First-principles data

With hybrid DFT (HSE06), we obtain for N_O in low-density a-InGaZnO4 (5.53 g/cm³) (O site, original bond lengths Zn–O 2.07 Å, In–O 2.09 Å, In–O 2.15 Å, Zn–O 2.17 Å) (remark: a learned potential made the glass; not checked against measurements, and a related check on crystals missed; one site in one model) an energy change on filling the oxygen vacancy from ½N2 (charge 0 before and -1 after, Fermi level at the conduction band edge, negative if favourable) of 0.81 eV and an energy change on filling the oxygen vacancy from ½N2 (charge +2 before and -1 after, Fermi level at the conduction band edge, negative if favourable) of 0.53 eV.